Calculated properties

Ga₃AsTeSe₂ (Cm, #8)
functional: r2SCAN+rVV10
energy spacing of the two uppermost valence bands: 0.44 eV

CuCr₄S₈ (F4̄3m, #216)
functional: r2SCAN
Cu atomic magnetic moment μ(Cu): -0.23 μ_B
Cr atomic magnetic moment μ(Cr): 2.52 μ_B

Mn₅Fe (C2/m, #12)
functional: r2SCAN
number of electrons in occupied 3d states per Mn atom: 5.6
occupied Mn 3d band centre relative to E_F: -3.15 eV
number of electrons in occupied 3d states per Fe atom: 7.0
occupied Fe 3d band centre relative to E_F: -1.53 eV

CsK₂AgO₂ (I4/mmm, #139)
functional: r2SCAN+rVV10
EFG V_zz (Cs): -19.5 ×10²¹ V/m²
asymmetry parameter η of the Cs EFG tensor: 0.00
magnitude of e²qQ/h at the Cs site: 1.61 MHz
frequency of the uppermost Cs NQR line: 0.346 MHz
EFG V_zz (K): 7.07 ×10²¹ V/m²
asymmetry parameter η of the K EFG tensor: 0.00